Computed values

We ran r²SCAN+SOC on the (010) facet of HfTiSi in Pnma, orthorhombic (5.5 Å film) and found that its work function is 3.55 eV.
When a neutral indium-on-iridium antisite defect (In<sub>Ir</sub>) in IrInO<sub>4</sub> in P2/c, monoclinic (24-atom cell) is calculated with AM05, the density of states within about 0.4 eV of the Fermi level is 0.582 states/eV per atom.
We ran DFT (PBEsol) on La<sub>2</sub>PtSi in P2<sub>1</sub>/m, monoclinic and found that its density of states within about 0.4 eV of the Fermi level is 0.830 states/eV per atom, its shear modulus (Hill average) is 18.91 GPa, its Young's modulus (Hill average) is 52.48 GPa, its highest zone-centre vibration of the computed cell is 289.7 cm⁻¹, its Poisson's ratio (Hill average) is 0.387 and its longitudinal speed of sound in a polycrystal is 3.502 km/s.
We ran HSE06 hybrid DFT on the (100) surface of K2NaNbSe4 in I-42m (15.9 Å film) (remark: doubtful: the cells may differ in a second way, such as a distortion that only some of them made, so their differences needn't come from the stated change) and found that its calculated band gap is 2.48 eV.
When Ba<sub>2</sub>AuAg<sub>3</sub>Sn<sub>4</sub> in P-4m2, tetragonal is calculated with r2SCAN meta-GGA, the lattice constant a is 4.836 Å and the lattice constant c is 11.45 Å.
We ran r2SCAN meta-GGA on HfTiPd2Cu2Al2 in P-4m2 and found that its reflectance at 589 nm is 45.75 %, its refractive index at 589 nm is 2.916, its extinction coefficient at 589 nm is 2.483, its refractive index at 193 nm is 1.467 and its extinction coefficient at 193 nm is 2.516.
We ran PET-MAD-S 1.6 (machine-learned potential) on MgPb3S2Se2 in R3m and found that its lowest optical phonon at the zone centre (negative if imaginary) is 36.72 cm⁻¹.
We ran HSE06 hybrid DFT on YNi2Cu in R-3m and found that its calculated band gap is 0.00 eV.
When the (010) facet of Li<sub>3</sub>AlGa<sub>2</sub>O<sub>6</sub> in Cm, monoclinic (4.6 Å film) is calculated with HSE06 hybrid DFT, the surface energy is 0.89 J/m2.
We ran HSE06 hybrid DFT on the neutral tin vacancy (V<sub>Sn</sub>) (site 1 of 3) in ordered Sn<sub>0.375</sub>Ge<sub>0.625</sub>Se<sub>0.125</sub>Te<sub>0.875</sub> in P1, triclinic (32-atom cell, from the pure elements) (remark: doubtful: it includes the strain energy of another functional's geometry) and found that its formation energy is 0.40 eV.
We ran r2SCAN meta-GGA on a neutral iodine-on-copper antisite defect (I<sub>Cu</sub>) in CuI<sub>3</sub> in P-1, triclinic (32-atom cell) and found that its density of states within about 0.4 eV of the Fermi level is 0.492 states/eV per atom.
When substitutional lead on the niobium site (Pb<sub>Nb</sub>) in A15 Nb<sub>3</sub>Ir (1 in 24) is calculated with PET-MAD-S 1.6 (machine-learned potential), the substitution energy is 1.32 eV.
We ran HSE06+BSE on a sheet of SrPbZn2O2S2 in P3m1 (1 layer) and found that its binding energy of the lowest direct exciton is 0.537 eV.
When a (110) slab of tetragonal Ti2Ni2AlBi in I-42d (6.2 Å film) is calculated with DFT-LDA (remark: doubtful: it includes the strain energy of another functional's geometry), the surface energy is 1.97 J/m2.
We ran SOGGA on substitutional rhodium on the tantalum site (Rh<sub>Ta</sub>) in WC-type tantalum nitride (1 in 18) (remark: doubtful: it includes the strain energy of another functional's geometry) and found that its substitution energy is 3.78 eV.
We ran r2SCAN meta-GGA on substitutional aluminum on the gallium site (Al<sub>Ga</sub>) in Mg<sub>2</sub>RhGa in P6<sub>3</sub>/mmc, hexagonal (1 in 8) and found that its lattice constant a is 4.311 Å, its lattice constant c is 8.694 Å, its mean distance from the doped site to its 3 nearest neighbours is 2.476 Å and its change in volume per atom is 0.032 %.